r2SCAN+rVV10 shifted to the HSE06 gap predicts that monoclinic NH4HCO2 (Pc) has an optical absorption edge at 1 μm⁻¹ (direct transitions only) of 6.87 eV, a computed onset energy in excess of the band gap Eg of 0.48 eV, an optical absorption edge at 10 μm⁻¹ (direct transitions only) of 7.53 eV, a direct absorption coefficient at 589 nm of 0.00 per μm and a limiting efficiency of a 0.5-micrometre-thick solar cell based on the direct absorption spectrum of 0.0 %. r2SCAN+rVV10 shifted to the HSE06 gap gives triclinic C5H16ClN2O4PPd (P-1) a zero-frequency electronic refractive index of 1.65, an ion-clamped dielectric constant of 2.73, a n(589 nm) of 1.67, an optical anisotropy Δn in the long-wavelength limit of 0.087, a birefringence Δn at 589 nm of 0.098 and an Abbe number (νd) of 44.